amorphous form of InGaZnO4, O atom (bonded to 1 In, 2 Ga and 1 Zn; to 1 In and 2 Ga without the defect; 3.91 Å from the defect) at an O vacancy holding one H (charge +1; as H on metal; the missing O was bonded to 1 Ga and 2 Zn; nearest metals Ga at 1.7 Å, Zn at 2.2 Å, Zn at 2.3 Å, Ga at 3.2 Å and Ga at 3.4 Å); HSE06 on r2SCAN geometries (remark: such values missed their lab check; a learned potential made the glass); nuclear quadrupole coupling constant C_Q of ¹⁷O: -3.31 MHz